According to DFT-r2SCAN, monoclinic CsLiSnO3 in P2_1/m, monoclinic has a hole mass (at 3° from c) of 2.3 m_e, a hole mass (along b) of 3.3 m_e and a hole mass (at 3° from the normal to the bc plane) of 27 m_e.

At the r²SCAN+rVV10 level, orthorhombic Cs2ReO3Cl3 in Pnma, orthorhombic shows a hole mass (along b) of 0.71 m_e.